formula	symmetry	method	valence-band spin splitting [meV]	spin-splitting parameter α of the valence band [eV Å]	conduction band spin-splitting energy [meV]	SOC-induced spin-splitting parameter α (conduction band) [eV Å]
Ga2SSeTe	No. 9	r²SCAN with spin–orbit coupling	8	0.29	11	0.41
AgIrS2	No. 194	r²SCAN with spin–orbit coupling	0.00	0.00	0.00	0.00